Calculated properties

Q: What does WC give for a 2D slab of Pt₃TeSSe₄ (remark: doubtful: it includes the strain energy of another functional's geometry)?
A: The energy of mixing from Pt3S2Se4 and Pt3Te2Se4 as such sheets is 13.34 meV/atom.